Simulation summary

MgCdZn2O4 (space group Pm), +1.6% biaxial strain in the (001) plane by DFT-LDA -> CBM effective mass 0.13 m₀
Na2Sb2O3Se (space group Imm2) by PBE+D3(BJ) (remark: doubtful: the cell isn't fully relaxed) -> CBM effective mass 0.81 m₀
YGaAlN3 (space group Imm2), at 4 GPa by DFT (PBEsol) (remark: doubtful) -> CBM effective mass 0.42 m₀
Ge4SSe2Te (space group Pm) by DFT-LDA (remark: doubtful) -> CBM effective mass 0.33 m₀
InCrBr3 (space group P2_1/c), -0.5% biaxial strain in the (001) plane by rev-vdW-DF2 (remark: doubtful: the gap is so narrow that the bands may be inverted) -> CBM effective mass 1.10 m₀
β-tridymite SiO2 (space group P6_3/mmc), -1.6% biaxial strain in the (10-10) plane by DFT (PBE) -> CBM effective mass 0.58 m₀ [measured: SiO2 (amorphous): electron mass = 0.5 m_e (film, tunnelling effective mass, thermally grown thin oxide, Fowler-Nordheim tunnelling)]
YInN2 (space group I4/mmm) by DFT (PBE) -> CBM effective mass 0.13 m₀
KSnF3 (space group Pm-3m) by DFT (PBE) (remark: doubtful) -> CBM effective mass 0.42 m₀
Mg3Al2N4 (space group C2/c) by revTPSS -> CBM effective mass 0.25 m₀
Ga4Al2P5Sb (space group Cm) by DFT (PBEsol) (remark: doubtful) -> CBM effective mass 0.36 m₀
KScTi2O6 (space group Amm2), at 10 GPa by DFT (PBE) -> CBM effective mass 1.55 m₀
Al2BiSe4 (space group P4/nnc) by DFT (PBEsol) -> CBM effective mass 0.40 m₀
CdBiS2Cl, free-standing 2D crystal by DFT (PBEsol) -> CBM effective mass 0.20 m₀
K5AuPBi (space group P63mc) by DFT-LDA -> CBM effective mass 0.21 m₀
CdZn2Se3 (space group P3m1) by DFT-LDA -> CBM effective mass 0.06 m₀
CaBrCl (space group P2/m), +2.4% biaxial strain in the (001) plane by DFT (PBEsol) -> CBM effective mass 0.57 m₀